formula	case	method	remark	result
clean (110) surface of W	reaction C5H5* → C5H4* + H* (ligand's decomposition on a metal; following CpH → C5H5* + H), 1.13 nm² surface cell	r²SCAN+rVV10	-	q_B(reacting H, TS) -0.12 e
hydroxylated α-Al₂O₃(0001) with 15.3 bridging OH per nm²	reaction O-H* + Ga(NMe2)3 → O-Ga(NMe2)2* + HNMe2 (first ligand exchange), 1.37 nm² supercell	r²SCAN+rVV10	charges from the smooth valence density	net charge on the reacting H atom from Bader analysis of the transition state 0.57 e; net charge on the reacting Ga atom from Bader analysis of the transition state 1.78 e; net charge on the reacting N atom from Bader analysis of the transition state -1.26 e
pristine β-Si₃N₄(0001)	etch step *NH2 + *NH → *N + NH3(g) (NH3 forming from NH2 and a neighbouring NH; once the site has reacted with 3 HBr), 1.50 nm² surface cell	r²SCAN+rVV10	the surface is metastable, as it has a lower form; charges from the smooth valence density	AIM atomic charge of the reacting H at the TS geometry 0.52 e
clean (110) surface of InAs	etch step *AsH2 + *AsH → *As + AsH3(g) (AsH3 forming from AsH2 and a neighbouring AsH; once the site has reacted with 3 HBr), 1.57 nm² surface cell	r²SCAN+rVV10	-	Bader atomic charge of the reacting hydrogen atom in the transition-state structure -0.05 e